Computed values

formula	space group	functional	energy of formation [eV/atom]
RbPt2Se2S	C2/m, no. 12	HSE06	-0.83
intermetallic V2Fe3Pt3	C222, no. 21	MACE-MPA-0 (machine-learned potential)	-0.34
Pb5STeSe3	Imm2	r²SCAN	-0.62
barium silver oxide BaAg2O2	I4_1/amd, no. 141	PBEsol	-1.14